formula	method	remark	log10 of an upper bound on the rate constant in s⁻¹ (300 °C, in 100 Pa of N2)
gas-phase reaction ScCp2Cl → ScCp2 + Cl	a collision-limit estimate on ωB97M(2)//PBE0-D3(BJ) with Lindemann falloff	not checked against measurements	-27.6